Simulation summary

crystal & symmetry & theory & result \\
\hline
YCo2Sb2 & I4/mmm & r2SCAN + spin-orbit coupling & orbital magnetic moment of cobalt with spins along c 0.055 μ_B; orbital moment per Co atom (M ∥ a) 0.037 μ_B \\
Cd4MnTe4Se & I-4 & r2SCAN+rVV10 shifted to the HSE06 gap & calculated absorption onset relative to the band gap 0.03 eV; direct absorption onset at α = 10 μm⁻¹ 2.82 eV; coefficient of direct absorption for 589 nm light 3.9 per μm; theoretical maximum power conversion efficiency of a 0.5 μm thick solar cell from direct absorption 24.7 % \\
Cr2ZrSe4 & C2/m & r2SCAN meta-GGA & g(EF) 0.35 per eV per atom \\
Y6AuC3 & P21/m & r2SCAN meta-GGA & density of states at the Fermi level with spin-orbit coupling 0.55 per eV per atom \\